Computed values

| Compound | Symmetry | Method | Average interband contribution to Im(ε) in the 800–2500 nm range |
|---|---|---|---|
| CaIr12B6 | R-3m | r²SCAN | 37 |